Computed values

According to r2SCAN meta-GGA, tetragonal CaAgGa₆ [P4/mmm] has a mean Bader basin volume (Ca) of 15.3 Å³, a mean Bader basin volume (Ag) of 19.9 Å³ and a mean Bader basin volume (Ga) of 20.4 Å³.
According to r²SCAN+rVV10, C12H14N4NiO6 [P-1] has a mean Bader basin volume (Ni) of 8.9 Å³, a mean Bader basin volume (C) of 8.3 Å³, a mean Bader basin volume (O) of 16.0 Å³, a mean Bader basin volume (N) of 14.1 Å³ and a mean Bader basin volume (H) of 5.0 Å³.
At the r2SCAN meta-GGA level, hexagonal HfNiAl [P6̄2m] shows a mean Bader basin volume (Hf) of 14.2 Å³, a mean Bader basin volume (Ni) of 22.0 Å³ and a mean Bader basin volume (Al) of 10.1 Å³.
According to r²SCAN+rVV10, rhombohedral Ca₂AtBr₃ [R3̄m] has a mean Bader basin volume (Ca) of 14.0 Å³, a mean Bader basin volume (At) of 56.2 Å³ and a mean Bader basin volume (Br) of 42.2 Å³.
According to r2SCAN meta-GGA, orthorhombic CaAg₄Al [Cmmm] has a mean Bader basin volume (Ca) of 15.0 Å³, a mean Bader basin volume (Ag) of 22.9 Å³ and a mean Bader basin volume (Al) of 13.7 Å³.
At the r²SCAN+rVV10 level, monoclinic C₁₂H₂₂N₂O₃S [Pc] shows a mean Bader basin volume (C) of 9.8 Å³, a mean Bader basin volume (H) of 6.0 Å³, a mean Bader basin volume (O) of 17.3 Å³, a mean Bader basin volume (N) of 13.8 Å³ and a mean Bader basin volume (S) of 5.2 Å³.
At the r2SCAN meta-GGA level, hexagonal Y₃Ru₄Al₁₂ [P6₃/mmc] shows a mean Bader basin volume (Y) of 15.7 Å³, a mean Bader basin volume (Ru) of 35.8 Å³ and a mean Bader basin volume (Al) of 10.6 Å³.
At the r²SCAN+rVV10 level, monoclinic C₂₀H₁₄S₂ [P2₁/c] shows a mean Bader basin volume (C) of 10.2 Å³, a mean Bader basin volume (H) of 6.4 Å³ and a mean Bader basin volume (S) of 28.0 Å³.
At the r²SCAN+U level, ZnMnO3 [C2/m] shows a mean Bader basin volume (Zn) of 8.5 Å³, a mean Bader basin volume (Mn) of 6.7 Å³ and a mean Bader basin volume (O) of 12.0 Å³.
According to r2SCAN meta-GGA, barite-type lead sulfate has a mean Bader basin volume (Pb) of 20.4 Å³, a mean Bader basin volume (S) of 3.4 Å³ and a mean Bader basin volume (O) of 14.0 Å³.
According to r²SCAN+rVV10, Rb2Te5 [C2/m] has a mean Bader basin volume (Rb) of 29.2 Å³ and a mean Bader basin volume (Te) of 42.7 Å³.
According to r2SCAN meta-GGA, trigonal La₂Pd₄InSn [P3̄m1] has a mean Bader basin volume (La) of 21.7 Å³, a mean Bader basin volume (Pd) of 22.0 Å³, a mean Bader basin volume (In) of 21.4 Å³ and a mean Bader basin volume (Sn) of 24.2 Å³.
At the r2SCAN meta-GGA level, tetragonal TaMn₂Pt [P4/mmm] shows a mean Bader basin volume (Ta) of 14.8 Å³, a mean Bader basin volume (Mn) of 11.6 Å³ and a mean Bader basin volume (Pt) of 20.7 Å³.
At the r2SCAN meta-GGA level, NdCo9Si4 [I4/mcm] shows a mean Bader basin volume (Nd) of 17.5 Å³, a mean Bader basin volume (Co) of 11.6 Å³ and a mean Bader basin volume (Si) of 12.3 Å³.
At the r2SCAN meta-GGA level, LuTa3O9 [Pnma] shows a mean Bader basin volume (Lu) of 11.8 Å³, a mean Bader basin volume (Ta) of 8.9 Å³ and a mean Bader basin volume (O) of 12.3 Å³.
At the r²SCAN+rVV10 level, C12H14Cl4N2Pt [P-1] shows a mean Bader basin volume (N) of 13.1 Å³, a mean Bader basin volume (H) of 5.4 Å³, a mean Bader basin volume (Pt) of 20.9 Å³, a mean Bader basin volume (C) of 9.4 Å³ and a mean Bader basin volume (Cl) of 29.9 Å³.